At the r2SCAN with HSE06 band edges level, Na vacancy in Na5Pr4Si4O16F (I-4) (site 2a at 0 0 0) (remark: further charges may be stable) shows a number of unpaired spins in charge state 0 of 1 and a number of unpaired spins in charge state -1 of 0.00.

At the r2SCAN with HSE06 band edges level, a S atom occupying a F lattice site (SF) in ordered Ba₀.₂₅Sr₀.₇₅F₂ (Pm3̄m, No. 221) (remark: further charges may be stable) shows an acceptor level (-/0) above Ev of 4.79 eV and an acceptor level (-/0) below Ec of 3.84 eV.

At the r²SCAN level, a neutral Mg-site vacancy (VMg) in orthorhombic magnesium tin nitride (Mg-rich limit) shows an E_f of 7.19 eV.

According to r2SCAN with HSE06 band edges, an O-site vacancy (VO) in CuO₆Y₃ (P1̄, No. 2) (2i site at (0.48, 0.74, 0.98), in equilibrium with the host's decomposition products) (remark: further charges may be stable) has a charge-state +2 formation energy (EF at the VB maximum) of -1.05 eV.

According to HSE, an O₇P₂Ru(010) slab (P1̄, No. 2) (top layer O, then O, from the bulk band edges) has an E_vac − E_CBM of 7.73 eV.

According to r²SCAN, a CGa₂Mo₂(0001) slab (P6₃/mmc, No. 194) (top layer Ga, then Mo) has a work function φ of 4.58 eV.

According to r²SCAN, an Al₂MoO₆(101) slab (P4₂/mnm, No. 136) (top layer O, then Al, O, O and Mo) has a mean tensile surface stress (τ11 + τ22)/2 of -2.5 N/m.

At the r2SCAN with HSE06 band edges level, a Mg atom occupying a Li lattice site (MgLi) in HfLiRbS₃ (Cmcm, No. 63) (remark: further charges may be stable) shows a donor level (0/+) above Ev of 2.50 eV and a donor level (0/+) below Ec of 0.02 eV.

At the r²SCAN level, an O₆Ru₂Sr(0001) slab (P6₃/mcm, No. 193) (top layer a half-occupied layer of Sr, then 3 O, from the bulk band edges) shows an E_vac − E_CBM of 2.62 eV.

According to r2SCAN with HSE06 band edges, a Ti-site vacancy (VTi) in Ca₄N₄Ti (P1̄, No. 2) has a transition level (3+/4+) above Ev of 0.69 eV, a transition level (3+/4+) below Ec of 1.79 eV, a triple donor level (2+/3+) above Ev of 0.81 eV, a triple donor level (2+/3+) below Ec of 1.68 eV, a double donor level (+/2+) above Ev of 1.04 eV and a double donor level (+/2+) below Ec of 1.44 eV.

According to r2SCAN+rVV10 with HSE06 band edges, a Cl atom occupying an O lattice site (ClO) in Au₂O₇Se₂ (Pba2, No. 32) (2a (0, 0, 0.69)) has a donor level (0/+) above Ev of 1.90 eV, a donor level (0/+) below Ec of 1.09 eV, an acceptor level (-/0) above Ev of 2.41 eV and an acceptor level (-/0) below Ec of 0.59 eV.

At the r2SCAN+rVV10 level, a C₄H₆HgN₈(100) slab (I4₁/a, No. 88) (top layer a half-occupied layer of N, then CH) shows an offset of occupied surface levels above the VB edge of 2.32 eV and a mean tensile surface stress (τ11 + τ22)/2 of 0.1 N/m.

According to r2SCAN with HSE06 band edges, an Al atom occupying a Mg lattice site (AlMg) in wurtzite-stannite Cu₂MgS₄Si (growth conditions most conducive to defect formation) has a charge-state +1 formation energy (EF at the VB maximum) of -0.17 eV, a charge-state -1 formation energy (EF at the VB maximum) of 4.82 eV, a charge-state -2 formation energy (EF at the VB maximum) of 7.86 eV and a charge-state -3 formation energy (EF at the VB maximum) of 10.85 eV.

At the r²SCAN level, an AsLaO₂Ti(001) slab (Cmcm, No. 63) (top layer a half-occupied layer of LaAs, then O) shows a work function φ of 4.01 eV.

According to r²SCAN, a barium oxalate(1̄12) slab (P1̄, No. 2) (top layer 2 O (out of BaO₂), then Ba (out of BaO₂) and O) has an offset of occupied surface levels above the VB edge of 0.38 eV and a mean tensile surface stress (τ11 + τ22)/2 of 0.7 N/m.

At the r²SCAN level, a dilute Rh solute in W (Pm-3n) (remark: it replaces W) shows a solution energy relative to the elemental solute of 0.00 eV, a relaxation volume ΔV_rel of -3.0 Å³ per solute atom and an E_bind of the solute with its most strongly bound neighboring vacancy of 0.34 eV.